Compound  Symmetry  Theory  Distance to the next valence band [eV]
RbGeI3 (rubidium germanium triiodide)  P212121  r2SCAN+rVV10  0.00
FeGeSi30  P1  r2SCAN  0.28
orthorhombic strontium monouranate  -  r2SCAN  0.00
K2PbZn2Se4  C2/m  r2SCAN+rVV10  0.85
Ga2O3 (gallia)  Ia-3  r2SCAN  0.00
SrTa2O6 (strontium metatantalate)  C2/m  r2SCAN  0.13
CoAsTe  Pbca  r2SCAN  0.00
Cs2LiAsS4  Cmc21  r2SCAN+rVV10  0.00
half-Heusler HfCoSb  -  r2SCAN  0.00
CsCuS  Pnma  r2SCAN+rVV10  0.00
Y12SnSi4S28  P1  r2SCAN  0.01
Cs5CuP2  P63/mmc  r2SCAN+rVV10  0.00
Ag2Sc2HfS6  P-31m  r2SCAN  0.00
NaCaAlSi2O7  Cmm2  r2SCAN  0.02
LiAc(CO3)2  C2/c  r2SCAN  0.00
CsLiCu2I4  I222  r2SCAN+rVV10  0.55